Simulation summary

Ge3Sb2S3Te3 (Cm) was studied in LDA, where its calculated Eg equals 0.34 eV.

CaMgMn2Bi4 (Pmm2) (under 2 GPa) was studied in PBEsol, where its mean atomic volume equals 23.8 Å³/atom.

Within PBEsol, Mg3MnZn2O6 (P3m1) (P3m1 chemical order, 12% hetero-pairs) is found to have a density of electronic states g(E) within roughly 0.4 eV on either side of the Fermi level of 0.044 states/eV per atom, a spin polarization near the Fermi level of 63.35 %, a largest atomic spin magnetic moment of 3.832 Bohr magnetons and an energy difference ΔE with respect to the P3m1 arrangement having 25% dissimilar-atom pairs of -0.130 meV/atom.

V2Pt3SSe9 (P3m1) (under +2.25% shear between [0001] and [1-100]) was studied in PBE+D3(BJ), where its magnetization M equals 0.17 μB per atom.

Within PET-OMat-S (machine-learned potential), Zr2AgC (P63/mmc) is found to have a formation energy from the elements of -0.50 eV atom⁻¹.

Within PBE, PtMoTe4 (P-6m2) is found to have a density of electronic states g(E) within roughly 0.2 eV on either side of the Fermi level of 0.445 states/eV per atom.

LiY3Pd2Cd2 (R-3m) was studied in PET-OMat-S (machine-learned potential), where its mean atomic volume equals 24.1 Å³/atom.

Within PET-OMat-S (machine-learned potential), Pd3Pt5 (I4/mmm) is found to have a G_Hill of 44.15 GPa, a VRH Young's modulus of 124.0 GPa, a C11 of 296.1 GPa, a C12 of 154.3 GPa, a C13 of 196.2 GPa and a C33 of 244.8 GPa.